{"formula": "Rb2VO3", "sg": "Cmce, No. 64", "xc": "r2SCAN+U", "formation energy from the elements [eV atom⁻¹]": -2.22}
{"formula": "Sr7CdAl12O24Se2", "sg": "R3m, No. 160", "xc": "hybrid DFT (HSE06)", "formation energy from the elements [eV atom⁻¹]": -3.01}